First-principles data

La4N3F (space group Cmmm); r2SCAN; colour CIELAB (L*) 39; colour CIELAB (a*) 3; colour CIELAB (b*) -10; colour CIELAB (C*) 10
Mg4Bi (space group I4/m); r2SCAN; plasma frequency 6.09 eV; rms Fermi velocity 10.4 ×10⁵ m/s; resistivity times mean free path 14.4 ×10⁻¹⁶ Ω m²; lowest plasma frequency 6.08 eV; highest plasma frequency 6.10 eV; resistivity times mean free path along best axis 14.3 ×10⁻¹⁶ Ω m²